Relaxed structures from a DFT study of the aqueous oxidation of the Si-H bond of SiH(OH)2-H by H2O2; 3 further explicit waters

They can include metastable forms and fragments. Learned potentials proposed many of the starting structures.

The reactants' complex (12 H, 7 O and 1 Si atoms, singlet), relaxed in B3LYP-D4 in a continuum of water:
20
pbc="F F F"
O 1.415 -0.232 -1.163
Si 1.047 1.265 -1.765
O -0.488 1.717 -1.397
H 2.06 2.166 -1.172
O 1.44 -0.545 1.535
O 1.361 0.826 1.977
O -1.225 1.252 1.178
O -0.407 -2.169 -1.382
O -1.16 -1.488 1.189
H 0.764 -0.972 -1.344
H 1.112 1.281 -3.244
H -0.799 1.623 -0.46
H 1.554 -0.451 0.55
H 0.415 1.064 1.792
H -1.893 1.758 1.665
H -1.492 0.305 1.231
H -0.812 -2.017 -0.495
H -1.11 -1.97 -2.02
H -1.542 -2.101 1.835
H -0.239 -1.31 1.49

The products' complex (12 H, 7 O and 1 Si atoms, singlet), relaxed in B3LYP-D4 in a continuum of water:
20
pbc="F F F"
O 2.116 0.39 0.706
Si 1.63 -1.14 0.97
O 0.355 -1.286 1.977
H 0.937 -2.679 -0.574
O 1.275 -1.771 -0.529
O 0.081 -0.28 -2.524
O -1.527 1.166 -0.913
O -2.066 -0.438 1.232
O 0.379 2.41 0.595
H 1.46 1.143 0.674
H 2.749 -1.88 1.575
H -0.552 -0.979 1.691
H -2.64 -1.17 0.96
H 0.562 -0.816 -1.851
H -0.98 0.669 -1.579
H -2.218 1.626 -1.412
H 0.764 0.258 -2.952
H -1.956 0.121 0.423
H -0.376 2.055 0.063
H 0.005 2.599 1.469

An intermediate (12 H, 7 O and 1 Si atoms, singlet), relaxed in B3LYP-D4 in a continuum of water:
20
pbc="F F F"
O -0.479 0.167 -3.485
Si 0.261 -0.165 -1.937
O -1.18 0.042 -1.016
H 0.535 -1.571 -2.332
O 0.874 -1.668 0.316
O 1.225 -0.436 -0.376
O -0.819 -1.369 2.462
O -1.294 0.905 1.359
O 1.177 1.574 1.389
H -0.615 1.108 -3.673
H 1.172 1.024 -1.983
H -1.965 0.205 -1.56
H 1.725 -2.137 0.352
H 1.321 0.845 0.72
H -0.361 -1.31 3.315
H -0.116 -1.559 1.795
H -1.21 0.043 1.903
H -1.308 0.574 0.372
H 1.42 2.397 0.936
H -0.364 1.331 1.444

An intermediate (12 H, 7 O and 1 Si atoms, singlet), relaxed in B3LYP-D4 in a continuum of water:
20
pbc="F F F"
O 1.278 -0.474 -0.309
Si 0.45 -0.028 1.396
O -0.672 0.909 0.547
H 0.123 -1.467 1.492
O -1.442 -0.062 3.278
O -0.08 0.398 3.032
O 2.241 1.607 -1.674
O -0.233 -1.928 -1.923
O -2.238 -0.162 -1.445
H 0.744 -1.037 -0.951
H 1.756 0.581 1.737
H -1.256 1.43 1.12
H -1.299 -0.811 3.883
H 1.645 0.3 -0.826
H 1.643 2.368 -1.59
H 3.088 1.92 -1.318
H -1.044 -1.36 -1.864
H 0.044 -1.89 -2.852
H -3.023 -0.545 -1.025
H -1.725 0.25 -0.707
